Computed values

crystal; space group; system; method; remark; result
SrCu2O2; I41/amd; +2% uniaxial strain along [001], other dimensions held; PBEsol+D3; -; "energy relative to the unstrained cell 3.834 meV/atom; uniaxial stress, positive in tension 4.321 GPa"
Zn4STe3; Cm; -; PET-OMat-S (machine-learned potential); without LO-TO splitting; highest zone-center phonon 271 cm-1